PW91 run on LaNi2Ge2 (I4/mmm) (remark: doubtful: it includes the strain energy of another functional's geometry) finished: E_f = -0.62 eV atom⁻¹
optB88-vdW run on HfZr3N4 (Cmmm) finished: E_f = -2.08 eV atom⁻¹
MS2 run on Ti2GeO6 (C222) (remark: doubtful: it includes the strain energy of another functional's geometry) finished: E_f = -2.52 eV atom⁻¹
PBEsol run on HfNbTiGeO8 (P222) finished: E_f = -2.76 eV atom⁻¹
r²SCAN run on TiBr3 (R-3) (remark: doubtful: it includes the strain energy of another functional's geometry) finished: E_f = -1.57 eV atom⁻¹; vs experiment: formation enthalpy -131.5 kcal/mol (BiI3 type, 298 K)
MACE-MPA-0+D3(BJ) (machine-learned potential) run on LiO4I (I41/a), sheet, 1 layer finished: E_f = -0.88 eV atom⁻¹
PET-OMat-S (machine-learned potential) run on W3MoB8 (P3m1) finished: E_f = -0.35 eV atom⁻¹
PET-OMat-S (machine-learned potential) run on FeB4 (Pnnm) finished: E_f = -0.18 eV atom⁻¹
r²SCAN run on YB2C2 (P4/mbm) finished: E_f = -0.59 eV atom⁻¹
PBEsol run on Ni3Ga4 (C2/m) finished: E_f = -0.32 eV atom⁻¹
PBE+D3 run on alpha-quartz BeF2 (remark: doubtful: it includes the strain energy of another functional's geometry) finished: E_f = -3.24 eV atom⁻¹; vs experiment: formation enthalpy -1026.8 kJ/mol, or -3.5474 eV/atom (quartz type, 298 K)
PBEsol run on KNi2Se2 (I4/mmm) finished: E_f = -0.53 eV atom⁻¹